According to MACE-MPA-0+D3(BJ) (machine-learned potential), lanthanum gallium aluminum oxide (LaGaAl<sub>2</sub>O<sub>6</sub>) (space group P-1) (remark: doubtful: the cell and its end members may not have kept one structure) has an enthalpy of mixing ΔH<sub>mix</sub> from the P21/m end members LaAlO<sub>3</sub> and GaAlO<sub>3</sub> of 13.45 meV/atom.
According to WC, lanthanum gallium aluminum oxide (La<sub>3</sub>GaAl<sub>4</sub>O<sub>12</sub>) (space group Cm) (remark: doubtful: it includes the strain energy of another functional's geometry) has an enthalpy of mixing ΔH<sub>mix</sub> from the P21/m end members LaAlO<sub>3</sub> and GaAlO<sub>3</sub> of 48.21 meV/atom.